DFT results

## SnGe₂Si₅ (space group P3m1), -1.6% biaxial strain in the (0001) plane
r2SCAN meta-GGA results
strain normal to the (0001) plane: 0.670 %

## MnNi (space group R3̄m), +1.5% biaxial strain in the (0001) plane
DFT-LDA results
strain normal to the (0001) plane: -0.787 %

## Ru₉Mo (space group P6̄m2), -1% biaxial strain in the (0001) plane
r2SCAN meta-GGA results
strain normal to the (0001) plane: 0.580 %

## W3VS5Se3 (space group P3m1), +3% biaxial strain in the (0001) plane
rev-vdW-DF2 results
strain normal to the (0001) plane: -1.283 %

## InGdN₂ (space group R3̄m), +2% biaxial strain in the (0001) plane
GGA-PBE results
strain normal to the (0001) plane: -1.251 %

## Nb₂LiNaO₆ (space group R3), +2% biaxial strain in the (0001) plane
GGA-PBEsol results
strain normal to the (0001) plane: -1.077 %

## Sn2Si3C2Ge3 (space group R3m), -2.4% biaxial strain in the (0001) plane
GGA-PBEsol results
strain normal to the (0001) plane: 1.806 %

## Hg₃SSeTe (space group P3m1), +0.8% biaxial strain in the (0001) plane
GGA-PBE results
strain normal to the (0001) plane: -0.605 %

## Si₂GeSn (space group P6̄m2), +1.2% biaxial strain in the (0001) plane
GGA-PBEsol results
strain normal to the (0001) plane: -0.506 %

## AlGaIn₂N₄ (space group P3m1), +1% biaxial strain in the (0001) plane
GGA-PBEsol results
strain normal to the (0001) plane: -0.644 %

## Nb₂TaN₃ (space group P6̄m2), +1.5% biaxial strain in the (0001) plane
GGA-PBEsol results
strain normal to the (0001) plane: -0.525 %

## CdMgS₂ (space group R3̄m), -1.5% biaxial strain in the (0001) plane
GGA-PBE results
strain normal to the (0001) plane: 1.095 %

## In₂NAs (space group R3m), -2% biaxial strain in the (0001) plane
GGA-PBE results
strain normal to the (0001) plane: 1.265 %

## GaAlN2 (space group P3m1), -0.5% biaxial strain in the (0001) plane
GGA-PBE results
strain normal to the (0001) plane: 0.240 %

## 2H-WSe₂ (space group P6₃/mmc), +2.4% biaxial strain in the (0001) plane
PBE+D3(BJ) results
strain normal to the (0001) plane: -0.890 %

## W₂SeTe₃ (space group P3m1), -1.6% biaxial strain in the (0001) plane
rev-vdW-DF2 results
strain normal to the (0001) plane: 0.793 %